Computed values

According to r²SCAN, TiFe4Si3 (P4/mmm) has a m*_DOS (electrons) of 9.1 m_e, an effective density of states in the conduction band at 300 K of 6.9e+20 per cm³, an energy separation between the two lowest conduction bands of 0.00 eV, a hole effective mass m_h* of 0.27 m_e, a m*_DOS,h of 0.57 m_e and a VB effective density of states at 300 K of 1.1e+19 per cm³.
According to r²SCAN, SnV3 (Pm-3n, cubic) has a real part of the dielectric function at 633 nm of 9.0 and an imaginary part of the relative permittivity at 633 nm of 25.
At the r2SCAN+rVV10 level, Tl3Np2PuS6 (C2/m) shows a formation enthalpy of -1.5 eV/atom.
According to r2SCAN+U, B2F8InMn (P-3m1, trigonal) has a volume of 16 Å3/atom.